{"compound": "InGaZnO4 (R3m) with Be on 25% of the Zn sites (3.1×10²¹ cm⁻³)", "system": "crystal with Ga and Zn in separate layers, periodic array of neutral dopants, at the undoped r2SCAN lattice, site symmetry 3m", "method": "r²SCAN", "remark": "not checked against measurements", "interatomic distance from Be averaged over its first nearest neighbors (1NN) [Å]": 1.758, "smallest interatomic separation between Be and its nearest neighbors (NN) [Å]": 1.691, "largest first-shell Be–neighbor separation [Å]": 1.780, "deviation of the beryllium position from the ideal site [Å]": 0.07, "average nearest-neighbor distance of the replaced atom in the undoped crystal [Å]": 1.987}